DFT results

Within r²SCAN+rVV10, Ru_2/WC(0001)-W (clean surface, W-terminated) (most stable of the structures adsorbed flat) is found to have a shortest Ru-Ru distance within the cluster of 2.90 Å, a shortest distance to a surface W atom of 2.39 Å, a net Bader charge on the cluster of -1.16 e, a net Hirshfeld spin moment on the cluster of 0.0 μB and an adhesion energy against the free cluster frozen in this shape (positive if bound) of 10.68 eV.

Within ωB97M-V/C-PCM//B3LYP-D4, In–N bond cleavage in In(OH)F(H$_2$O)-NHIn(OH)$_2$(H$_2$O) (a cluster model of InN) by HF together with H$_3$O⁺ in aqueous solution (3 extra explicit H2O, [preassociated etchant] = 1 M, via initial coordination of the entering group to the metal) (remark: this method missed its lab check; includes the metal's uptake of water; the metal may hold too few waters; forms with a further bridge, which can be much lower, were left out) is found to have a Gibbs energy of the reactant complex relative to the separated reactants (25 °C) of -115.8 kJ/mol, a Gibbs energy of the first transition state relative to the separated reactants (In-F forms, 25 °C) of -106.2 kJ/mol, a Gibbs energy of the intermediate relative to the separated reactants (with the bond whole and a new group other than water on the metal, 25 °C) of -154.5 kJ/mol, a Gibbs energy of the second transition state relative to the separated reactants (In-N breaks and H transfer, 25 °C) of -68.6 kJ/mol and a Gibbs energy of the product complex relative to the separated reactants (25 °C) of -157.1 kJ/mol.

Mg on Al's site in a stack of amorphous Al2O3 between Ru(0001) electrodes (2.4 Å from the electrode's outer plane at interface 1, at a site bonded to 3 O + 2 Ru, 10.5×10¹³ per cm²) was studied in r2SCAN (remark: one site in one model; not checked against measurements), where its formation energy at the electrode's Fermi level (against hcp Mg and fcc Al) equals 0.76 eV.

HCHO adsorbed on the MeCp-precovered Ir(111) surface (1.9 MeCp/nm²) (slab area 1.61 × 10⁻¹⁴ cm² per cell) was studied in optB88-vdW//rev-vdW-DF2 (remark: the same calculation in rev-vdW-DF2 missed its lab check on clean surfaces), where its adsorption energy (negative if bound) equals -0.99 eV.

the gas-phase dissociative electron attachment e⁻ + SnMe3(O2CH) → SnMe3⁻ + O2CH was studied in PBE0-D3(BJ)//ωB97X-D3(BJ) (remark: not checked against measurements), where its thermochemical threshold energy at 0 K equals 2.60 eV.

An arsenic substitutional on zirconium (AsZr) in monoclinic ZrO$_2$ (charge state -1, free-carrier scattering neglected, defect concentration 1 × 10²⁰ cm⁻³, directionally averaged) was studied in r²SCAN + T-matrix and Boltzmann transport (remark: this method missed its lab check on dopants that give free carriers; the defect's scattering is probably a little low; the host's anharmonic force constants fit less well than usual), where its lattice thermal conductivity at 200 K equals 14.8 W/(m K), its lattice thermal conductivity at 400 K equals 7.43 W/(m K) and its lattice thermal conductivity at 600 K equals 5.22 W/(m K).

Within B2GP-PLYP-D3(BJ)//ωB97X-D3(BJ), the gas-phase dissociation GeH2MeCl → GeH2Me + Cl (remark: not checked against measurements) is found to have a bond dissociation energy at 0 K of 4.23 eV.

the gas-phase dissociation Ge(dmamp)⁺ → Ge + dmamp⁺ (rearranged) (dmamp: 1-dimethylamino-2-methyl-2-propoxo) was studied in ωB97M-V//ωB97X-D3(BJ) (remark: not checked against measurements; an atom's spin-orbit lowering may be too small), where its dissociation energy at 0 K equals 3.76 eV.

the O vacancy in Ti$_3$AlC(001)/m-HfO$_2$(001)/Ti$_3$AlC(001) (distance to the outermost electrode plane 2.0 Å, interface 1, neighbours: 2 Hf, 1 Ti, sheet density 7.5×10¹³ cm⁻²) was studied in HSE06 (remark: one site in one model; includes a false magnetism of the electrode; far spins add noise; not checked against measurements), where its formation energy at the electrode's Fermi level (against O2 molecules) equals 5.12 eV, its scavenging energy to move this site's O into the electrode (negative if favourable) (between the electrode's inner atoms) equals 1.13 eV, its scavenging energy to move this site's O into the electrode (negative if favourable) (in a vacancy of C that the electrode already has) equals -0.15 eV and its energy to move this site's O to the nearer interface (negative if favourable) equals -0.24 eV.

Within rev-vdW-DF2, the reaction Rh(CH2CHCHCH2)(Cp)* + H* → Rh(CH2CHCHCH2)* + CpH* on Rh(211) (remark: this method puts whole depositions too far uphill) is found to have a reaction energy (each species adsorbed separately) of -0.89 eV.

The removal of one surface atom as SiH4(g) on rearranged form of bare C54-TiSi2(001), after adsorbing 5.1 H per nm² (periodic surface cell, 1.57 nm² in area) was studied in RPBE//r²SCAN+rVV10 (remark: not checked against measurements; an upper bound), where its removal energy (at the easiest site found, with any ligands taken from the surface) equals 0.64 eV.

Within ωB97M-V//r²SCAN+rVV10, the reaction O-H* + benzaldehyde → O-(benzaldehyde·H)* on amorphous Al$_2$O$_3$ with 7.2×10¹⁴ OH/cm² (1.11 nm² of surface per supercell) (remark: not checked against measurements; one patch of a glass that a learned potential made; other bonds change too; the path is probably at a poor site; the slab has a lower form) is found to have a reaction energy (from the separated reactants to the adsorbed products, with the surface annealed) of -1.03 eV.

Within r²SCAN+rVV10 + harmonic transition-state theory on rescaled r²SCAN geometries and vibrations, sulfur diffusing interstitially in Pd (Fm$\bar{3}$m) (remark: not checked against measurements; run without spin, though r2SCAN would give the crystal moments; most of the impurity would be trapped at vacancies, so a measured diffusivity would be lower) is found to have a log10 of the diffusivity in m²/s (100 °C) of -21.4, a log10 of the diffusivity in m²/s (400 °C) of -14.6, a log10 of the diffusivity in m²/s (800 °C) of -11.4, an activation energy of diffusion (Arrhenius slope at 400 °C) of 1.13 eV and a log10 of the diffusion prefactor D0 in m²/s (400 °C) of -6.1.

HexSH adsorbed on bare α-MoO3(010) (coverage 0.77 per nm², intact) was studied in r²SCAN+rVV10 (remark: the gap nearly closes, so it's sensitive to the cell and method), where its deformation energy of the surface equals 0.02 eV, its deformation energy of the adsorbate equals 0.03 eV, its interaction energy of the deformed adsorbate and surface equals -0.58 eV and its nonlocal dispersion term of the adsorption energy equals -0.38 eV.

A lithium substitutional on indium (LiIn) in cubic In$_2$O$_3$ (lowest formation energy configuration for each q) was studied in DD-r²SCAN (remark: not checked against measurements), where its transition level above valence band (0/-2) equals 2.11 eV, its pressure coefficient of the transition level's height above the valence band (0/-2) equals 11 meV/GPa and its pressure coefficient of the transition level's depth below the conduction band (0/-2) equals 25 meV/GPa.

Within r²SCAN+rVV10, the etch step (*Si)(*SiH)2Si(OH) + H2O(g) → (*Si)(*SiH)Si(OH)2 + *SiH2 (H2O breaking the Si-Si chain bond) on Si(110), with one H on each top Si atom (1.25 nm² cell) is found to have a length of the new Si-O bond in the product of 1.65 Å and a length of the new Si-H bond in the product of 1.49 Å.

Within LAK on r²SCAN geometries, a Ga atom (neighbours O at 1.81, 1.81, 1.85 and 1.94 Å; nearest metal Ga at 2.99 Å; 1.97 Å from the defect) at an O vacancy (charge +2; the missing O was bonded to 2 In and 1 Ga; nearest metals Ga at 2.0 Å, Ga at 2.4 Å, In at 2.4 Å, In at 3.0 Å and Ga at 3.0 Å) in non-crystalline In–Ga–Zn oxide with [In]:[Ga]:[Zn] = 1:3:2 (remark: such values missed their lab check; a learned potential made the glass; includes a lasting rearrangement of the glass) is found to have a quadrupole coupling C_Q of ⁷¹Ga of 18.7 MHz and a field-gradient asymmetry η of 0.33.

gaseous Co(iPr-amd)2 (10 Pa in 100 Pa of N2, iPr-amd: N,N'-diisopropylacetamidinate) was studied in unimolecular rate theory on ωB97M-V//PBE0-D3(BJ) (remark: this method missed its lab check on main-group rates), where its log10 of the total one-step unimolecular decomposition rate in s⁻¹ (100 °C) equals -12.8, its log10 of the total one-step unimolecular decomposition rate in s⁻¹ (200 °C) equals -5.5, its log10 of the total one-step unimolecular decomposition rate in s⁻¹ (300 °C) equals -2.3, its log10 of the total one-step unimolecular decomposition rate in s⁻¹ (400 °C) equals 0.0 and its temperature at which the total one-step unimolecular decomposition rate reaches 0.01 s⁻¹ equals 310 °C.

Within HSE06 at r²SCAN's lattice, the hydrogen–nitrogen complex (H$_\text{i}$–N$_\text{i}$) in wurtzite AlN (charge 0, C1 symmetry, local vibrational mode: the 2nd highest of 4, a bend or wag of H across its bond to N) is found to have a harmonic wavenumber of 1511 cm-1.

the gas-phase ion-pair formation e⁻ + AlMe2(NCO) → AlMe2⁺ + NCO⁻ + e⁻ was studied in PBE0-D3(BJ)//ωB97X-D3(BJ) (remark: not checked against measurements), where its thermochemical threshold energy at 0 K equals 8.11 eV.

Within HSE06 on r²SCAN geometries, an O atom (bonded to 1 In and 3 Zn; 2.56 Å from the defect) at interstitial H (charge -1; as H on metal; nearest metals Zn at 1.8 Å, Ga at 1.8 Å, In at 2.1 Å, In at 2.7 Å and Zn at 3.1 Å) in amorphous InGaZnO4 (remark: such values missed their lab check; a learned potential made the glass; usually not the lowest form at this charge; the sign means little, as η is near 1) is found to have a quadrupole coupling C_Q of ¹⁷O of 2.22 MHz.

a ferroelectric o-phase (Pca21) Hf$_{0.5}$Zr$_{0.5}$O$_2$ (001) layer between two grounded W (110) contacts (8 cation planes thick, ordered alloy, bcc W strained to fit the film, abrupt single-domain model, polarization counted from cubic fluorite, with W in place of all the outermost cations and 1 O added for each outermost cation at its top interface, polarized away from the top interface) was studied in r²SCAN+rVV10 (remark: not checked against measurements; the film became distorted at an interface), where its shift of the top interface's electron barrier from the stoichiometric interface's equals 0.66 eV.

A C atom (bonded to 3 H and C; one of 4 alike) of gaseous diisopropyltellurium (Te(iPr)2) (isolated molecule) was studied in r²SCAN+rVV10, where its shortest bond length C-H equals 1.09 Å, its longest bond length C-H equals 1.10 Å and its bond length C-C equals 1.52 Å.

Within B3LYP-D4/C-PCM, the first transition state in the aqueous cleavage of the B-N bond of B(OH)2-NHB(NH2)2 (a cluster model of boron nitride) by HF (3 further explicit waters, etchant at 1 mol/L, associative path; at this point: B-F forms) is found to have a B-N distance (bond to the leaving group) of 1.534 Å, a magnitude of the imaginary frequency of 47 cm-1, a B-F distance (forming bond) of 2.479 Å and an angle between the forming bond and the bond to the leaving group of 84 degrees.